formula, symmetry, case, method, remark, result
AuSn, P4/mmm, "(1 1 0) facet, thickness t = 19.5 Å", DFT-r2SCAN, -, mean nearest-neighbour distance 2.968 angstrom; film thickness t from the outermost nuclear positions 17.80 angstrom; minimum nearest-neighbour distance 2.913 angstrom
Sb2STe2, P2/m, "sheet, thickness of 3 layers", HSE06+D3, -, mean nearest-neighbour distance 2.793 angstrom; thickness between the outermost atoms 27.86 angstrom; average layer-to-layer distance 10.14 angstrom
SrNiCuSi, R3m, "(11-20) facet, thickness t = 6.1 Å", DFT-r2SCAN, -, mean nearest-neighbour distance 2.477 angstrom; film thickness t from the outermost nuclear positions 4.733 angstrom; minimum nearest-neighbour distance 2.247 angstrom
Sr2SeBr2, R-3m, "sheet, thickness of 2 layers", HSE06+D3, -, mean nearest-neighbour distance 3.059 angstrom; thickness between the outermost atoms 16.65 angstrom; average layer-to-layer distance 9.896 angstrom
Hf2Si, I4/mcm, "(1 0 0) facet, thickness t = 6.5 Å", DFT-r2SCAN, -, mean nearest-neighbour distance 2.680 angstrom; film thickness t from the outermost nuclear positions 5.019 angstrom; minimum nearest-neighbour distance 2.584 angstrom
Ir4CoAl5, P4/mmm, "(1 1 0) facet, thickness t = 4.2 Å", DFT-PBEsol, -, mean nearest-neighbour distance 2.508 angstrom; film thickness t from the outermost nuclear positions 2.280 angstrom; minimum nearest-neighbour distance 2.425 angstrom
In2Ga2BAs5, R3m, "(11-20) facet, thickness t = 4.0 Å", DFT-r2SCAN, -, mean nearest-neighbour distance 2.319 angstrom; film thickness t from the outermost nuclear positions 2.897 angstrom; minimum nearest-neighbour distance 1.998 angstrom
Zr3As2, -, "(001) film, thickness ~10 Å, Ta replacing the outermost Zr atoms", DFT-PBEsol, -, mean nearest-neighbour distance 2.667 angstrom; thickness between the outermost atoms 8.874 angstrom; minimum distance d_min from a substitution site to any atom in the rest of the slab 2.592 angstrom
Ca2PtP, Amm2, "(0 1 0) facet, thickness t = 8.6 Å", DFT-r2SCAN, -, mean nearest-neighbour distance 2.660 angstrom; film thickness t from the outermost nuclear positions 6.382 angstrom; minimum nearest-neighbour distance 2.240 angstrom
SrAu6Ge, R-3m, "(11-20) facet, thickness t = 10.3 Å", DFT-r2SCAN, -, mean nearest-neighbour distance 2.632 angstrom; film thickness t from the outermost nuclear positions 9.363 angstrom; minimum nearest-neighbour distance 2.478 angstrom
TaCuGe, Pnma, "(0 0 1) facet, thickness t = 14.7 Å", DFT-r2SCAN, -, mean nearest-neighbour distance 2.487 angstrom; film thickness t from the outermost nuclear positions 13.53 angstrom; minimum nearest-neighbour distance 2.373 angstrom
Sc2HfB6, P6/mmm, "(10-10) facet, thickness t = 4.7 Å", DFT-r2SCAN, -, mean nearest-neighbour distance 1.978 angstrom; film thickness t from the outermost nuclear positions 3.401 angstrom; minimum nearest-neighbour distance 1.674 angstrom
La4YIn5, P4/mmm, "(1 1 0) facet, thickness t = 10.8 Å", DFT-r2SCAN, -, mean nearest-neighbour distance 3.336 angstrom; film thickness t from the outermost nuclear positions 8.652 angstrom; minimum nearest-neighbour distance 3.216 angstrom
LaIn3Bi2, C2/c, "(001) surface, 4.6 Å film", DFT-r2SCAN, -, mean nearest-neighbour distance 3.014 angstrom; film thickness t from the outermost nuclear positions 2.933 angstrom; minimum nearest-neighbour distance 2.956 angstrom
Mg2Rh, I4/mmm, "(1 1 0) facet, thickness t = 8.9 Å", DFT-r2SCAN, -, mean nearest-neighbour distance 2.631 angstrom; film thickness t from the outermost nuclear positions 6.804 angstrom; minimum nearest-neighbour distance 2.587 angstrom
Pb3SnSe4, -, "(110) film, ~12 Å thick ({100} of the parent cubic lattice), outermost Sn replaced by Ge", DFT-PBEsol, -, mean nearest-neighbour distance 2.809 angstrom; thickness between the outermost atoms 9.081 angstrom; minimum distance d_min from a substitution site to any atom in the rest of the slab 2.535 angstrom
Ba2SrGe6, Immm, "(1 0 0) facet, thickness t = 4.7 Å", DFT-r2SCAN, -, mean nearest-neighbour distance 2.609 angstrom; film thickness t from the outermost nuclear positions 3.251 angstrom; minimum nearest-neighbour distance 2.345 angstrom
CaMnOS, Cmc2_1, "(1 0 0) facet, thickness t = 3.7 Å", DFT-HSE06, "not the ground state; doubtful: the cells may differ in a second way, such as a distortion that only some of them made, so their differences needn't come from the stated change", mean nearest-neighbour distance 2.107 angstrom; film thickness t from the outermost nuclear positions 3.981 angstrom; minimum nearest-neighbour distance 1.928 angstrom
CuAuSn, I4/mmm, "(1 0 0) facet, thickness t = 8.2 Å", DFT-r2SCAN, -, mean nearest-neighbour distance 2.641 angstrom; film thickness t from the outermost nuclear positions 6.300 angstrom; minimum nearest-neighbour distance 2.590 angstrom
CoPt3Ni3, R3m, "(11-20) surface, 4.0 Å film", DFT-PBEsol, -, mean nearest-neighbour distance 2.405 angstrom; film thickness t from the outermost nuclear positions 2.681 angstrom; minimum nearest-neighbour distance 2.210 angstrom
Ru3Ir3Co, R3m, "(11-20) facet, thickness t = 5.3 Å", DFT-PBEsol, -, mean nearest-neighbour distance 2.485 angstrom; film thickness t from the outermost nuclear positions 3.711 angstrom; minimum nearest-neighbour distance 2.410 angstrom
V5Cr4Zn, P4/mmm, "(1 0 1) facet, thickness t = 11.4 Å", DFT-r2SCAN, -, mean nearest-neighbour distance 2.410 angstrom; film thickness t from the outermost nuclear positions 10.36 angstrom; minimum nearest-neighbour distance 2.248 angstrom
Cu2In2Sb, C2/m, "(1 0 0) facet, thickness t = 12.8 Å", DFT-PBEsol, -, mean nearest-neighbour distance 2.626 angstrom; film thickness t from the outermost nuclear positions 11.38 angstrom; minimum nearest-neighbour distance 2.361 angstrom
Al5As2Sb3, R3m, "(11-20) facet, thickness t = 6.3 Å", DFT-HSE06, -, mean nearest-neighbour distance 2.547 angstrom; film thickness t from the outermost nuclear positions 4.931 angstrom; minimum nearest-neighbour distance 2.420 angstrom